First-principles data

Q: What does Stillinger-Weber (force field) give for Hg7S5Se2 (space group R3m, No. 160)?
A: The elastic constant C44 is 20.22 GPa, the Poisson's ratio (Hill average) is 0.341, the longitudinal speed of sound in a polycrystal is 3.438 km/s, the transverse speed of sound in a polycrystal is 1.688 km/s and the elastic Debye temperature is 190.7 K.